Computed values

α-cristobalite SiO2(101) with 4.9 Q³ silanols/nm², N atom (in C4H12NO3Si; bonded to 2 C and Si; accepting an H bond from O) of the adsorbed product of the step O-SiMe2(NMe2)* + O3 → O-SiMe(NMe2)(OOOMe)* (earlier: SiMe2(NMe2)2 binds at O-H and loses NMe2 as HNMe2), θ = 0.61 nm⁻²
functional: r2SCAN+rVV10
remark: the product may have lower forms
N-C bond distance: 1.47 Å
N-Si bond distance: 1.74 Å
H-bond distance as acceptor, measured to the H on the donor O: 1.63 Å
vertical distance above the highest heavy atom of the adsorbate-free surface: 1.7 Å